DFT results

Compound  Space group  Case  Method  Remark  top zone-centre optical mode [cm^-1]
Hg5Cu3  P4/mmm  -  DFT-PBEsol  without LO-TO splitting  152
NiCo6Ge4  P3m1  -  SevenNet-0 (machine-learned potential)  without LO-TO splitting  308
HfTiMoCo  P4mm  -  PET-OMat-S (machine-learned potential)  without LO-TO splitting  267
Ti3Sr2BaO9  P4/mmm  under biaxial strain of +1% in the (100) plane  DFT-PBEsol  without LO-TO splitting  735